Simulation summary

Task: estimate the r²SCAN result for Mo(110)/bcc-Ta(110) (coincidence interface, interfacial solute: Ge) (most stable site, one solute atom per 0.63 nm², matched at 9:8 surface cells, rotated by 19.5°, Ta strained by 1.1% and 1.1%) (remark: an idealized interface, with no sites tried inside the Ta; an atom of the conductor has entered the other material).
Answer: nearest Mo neighbor distance of the Ge solute 2.58 Å, nearest Ta neighbor distance of the Ge solute 2.63 Å, q_Bader of the Ge solute -1.03 e and V_Voronoi of the Ge solute 15.4 Å³